Calculated properties

## (Li, Si)-codoped AlN in the rocksalt structure (2.08% and 4.17% of cation sites, respectively), 0 GPa, Al₄₅Si₂LiN₄₈ quasirandom supercell, single configuration
HSE06 on r2SCAN+rVV10 geometries results
remark: the same calculation in r2SCAN+rVV10 missed its lab check
energy difference from the wurtzite phase, E − E_wurtzite: 298.2 meV per formula unit

## gas-phase dissociative ionization e⁻ + SeH(OSiMe3) → Se(OSiMe3)⁺ + H + 2 e⁻
r2SCAN-D4//ωB97X-D3(BJ) results
remark: not checked against measurements
reaction threshold energy from thermochemistry at 0 K: 10.82 eV

## amorphous ternary oxide containing indium and gallium in a mole ratio of 1 to 5, O atom (bonded to 2 In and 1 Ga; 3.34 Å from the defect) at an O vacancy holding one H (charge +1; as H on metal; the missing O was bonded to 1 In and 2 Ga; nearest metals Ga at 1.9 Å, Ga at 2.1 Å, In at 2.2 Å, Ga at 3.6 Å and Ga at 3.6 Å)
r²SCAN results
remark: such values missed their lab check; a learned potential made the glass
¹⁷O quadrupolar coupling constant C_Q: 6.25 MHz
asymmetry parameter of the nuclear quadrupole interaction: 0.35

## Ge(110), with one H on each top Ge atom, after adsorbing 1.5 HCl per nm², 1.36 nm² cell
r2SCAN+rVV10 results
remark: a rebuilt layer, which a real surface needn't reach
⟨q_Bader⟩, added H, CN_Ge = 1: -0.30 e
mean bonded H-Ge interatomic distance, added H attached to 1 Ge: 1.521 angstrom

## Si(111) with a full OH monolayer on the surface Si atoms, after 7.8 nm⁻² of the OH have been replaced by F, removal of one surface atom as SiF4(g), 1.15 nm^2 surface supercell
r2SCAN+rVV10 results
remark: not checked against measurements; an upper bound
energy required for removal at the least strongly held site found, any ligands being taken from the surface: 4.76 eV

## gaseous ZnH(OEt), name: ethoxohydridozinc
binary-encounter-Bethe (BEB) theory on G0W0 levels//ωB97X-D3(BJ) results
remark: not checked against measurements
σ_ion (total, electron impact, 70 eV): 10.7 Å²
σ_ion (total, electron impact, 100 eV): 10.8 Å²
σ_ion (total, electron impact, 200 eV): 9.24 Å²
σ_ion (total, electron impact, 500 eV): 5.91 Å²
σ_ion (total, electron impact, 1000 eV): 3.75 Å²

## surface reaction MoF₆(ads) + Al(ads) → MoF₅(ads) + AlF(ads) on Mo(321) bearing 5.4 preadsorbed Al per nm², cell cross-section 1.11 nm^2
r2SCAN+rVV10//rev-vdW-DF2 results
remark: the same calculation in rev-vdW-DF2 missed its lab check on clean surfaces' barriers; the clean surface's value is doubtful; further bonds break past the saddle
change in transition-state energy from the clean surface, with both energies relative to the gas: 0.81 eV

## (OH + H)/Si₀.₅Ge₀.₅(100) (Si–OH and Ge–H on each dimer, alternate sides of the row), F atom (in F6Mo; bonded to Mo, and to Si of the surface) of reacted MoF6 (split into F5Mo (on Ge) and F (on Si)), coverage = 0.82/nm2
HSE06 ΔSCF on r2SCAN+rVV10 geometries results
remark: its lab check passed, but had no case like this; one random arrangement of the alloy; other products may be lower
BE(F 1s) relative to E_vac of the surface prior to adsorption (single-line experimental calibration): 690.59 eV

## third transition state along the aqueous fluorine anion (F⁻) etching pathway of SiO₂, modeled as Si-O bond cleavage in the Si(OSiH₃)F₂-OSiH₃ cluster, 1 further explicit water, etchant at 1 mol/L, associative path; at this point: Si-O breaks and H transfer
B3LYP-D4/C-PCM results
distance between the central Si and the leaving O: 1.956 angstrom
imaginary frequency magnitude: 1163 cm⁻¹

## α-cristobalite SiO2(101) with 4.9 single silanols per nm², F atom (in CH3F4W; bonded to W; accepting an H bond from O; one of 4 alike) of the adsorbed product of the step O-WF5* + AlMe3 → O-WMeF4* + AlMe2F (earlier: WF6 binds at O-H and loses F as HF), coverage 0.61 per nm²
HSE06 ΔSCF on r2SCAN+rVV10 geometries results
remark: its lab check passed, but had no case like this; the product may have lower forms
BE(F 1s) relative to E_vac of the surface prior to adsorption (single-line experimental calibration): 691.27 eV

## inverse spinel Zn₂SnO₄ (P4₁22), interstitial Au
HSE06 results
remark: the guest may have taken a host atom's site; this charge state isn't settled
nearest-neighbour distance dNN of Au (neighbour: O), charge +5: 1.97 angstrom
nearest-neighbour distance dNN of Au (neighbour: O), charge +4: 1.99 angstrom
nearest-neighbour distance dNN of Au (neighbour: O), charge +3: 1.99 angstrom

## amorphous ternary oxide containing indium and gallium in a mole ratio of 1 to 1, O atom (bonded to 3 Ga; 2.91 Å from the defect) at an O vacancy holding two H (charge +2; as one H on metal and a hydroxyl; the missing O was bonded to 3 Ga; nearest metals Ga at 1.9 Å, Ga at 2.0 Å, Ga at 2.4 Å, In at 3.3 Å and Ga at 3.3 Å)
r²SCAN results
remark: such values missed their lab check; a learned potential made the glass
¹⁷O quadrupolar coupling constant C_Q: 6.18 MHz
asymmetry parameter of the nuclear quadrupole interaction: 0.17

## organosilicate glass (SiCOH) with 25% of its bridges as Si-CH₂-Si (Si₃₂C₁₆O₄₈H₃₂ model), reaction Si-C + HBr → Si-Br + H-C of one molecule with one Si-C bond, at one 1.87 Å bond picked for a low product, with the attacked Si bonded to 2 O and 2 C, and the leaving C to 2 H and 2 Si at angles of 103°, 114° and 116° to the bond, at the transition state
r2SCAN+rVV10 results
remark: the glass is a bond-switching model; other bonds change too
imaginary frequency ωi of the unstable mode in an otherwise rigid glass: 685 cm⁻¹
interatomic distance from the attacked Si center to the leaving-group C: 2.16 angstrom
d(Si–Br) between the attacked atom and the Br from the molecule: 2.39 angstrom
separation of the migrating hydrogen from the molecule-derived bromine: 3.57 angstrom
distance of the transferred hydrogen atom from the leaving carbon atom: 1.65 angstrom

## 3C-SiC(001) (2×1), H-covered apart from the site, reaction C2H4(g) → C2H4* (addition to dangling bonds; one C atom bonds to each site) at the two atoms of one dimer (bare Si and bare Si), periodic surface cell, 1.52 nm²
RPBE//r2SCAN+rVV10 results
remark: not checked against measurements; its electronic state is in doubt; one of the step's bonds has already formed
ΔE_ads before reaction (negative if bound): -0.20 eV

## amorphous ternary oxide containing gallium and zinc in a mole ratio of 2 to 1, O atom (bonded to 3 Ga; 2.45 Å from the defect) at an O vacancy holding one H (charge -1; as H on metal; the missing O was bonded to 3 Ga; nearest metals Ga at 1.5 Å, Ga at 1.7 Å, Ga at 2.1 Å, Zn at 3.6 Å and Ga at 3.6 Å)
LAK on r2SCAN geometries results
remark: such values missed their lab check; a learned potential made the glass; metals trap two of the electrons
¹⁷O quadrupolar coupling constant C_Q: 4.87 MHz

## Al(CH₃)₂Cl* → Al(CH₃)₂* + Cl* on Al/Ni-terminated NiAl(110) with 7.5 preadsorbed CH₃ per nm², cell cross-section 0.94 nm^2
rev-vdW-DF2 results
remark: this method missed its lab check on clean surfaces' barriers; an adsorbed state may be short-lived; the layer has a lower arrangement that the search missed; the barrier may be far too high, as the path may not begin at the reactant's lowest pose; the layer rearranges into a higher form than its reference, and a lower one may exist
activation energy from the adsorbed reactant: 0.79 eV